DFT results

Q: What does HSE06 give for a complex of hafnium-site aluminum and hafnium-site silicon in HZO [Pc] (polar orthorhombic phase, Hf and Zr in alternate (001) planes, charge 0, spin 1/2, about C1 symmetry, nucleus: Zr with 7 O at 2.05 to 2.32 Å, 3.44 Å from the atom with the most spin) (remark: a lower, rearranged state exists; the isotropic part lacks core polarization)?
A: The Zr-91 spin-dipolar hyperfine constant A_dip (A∥ = A_iso + 2A_dip) is -0.35 MHz.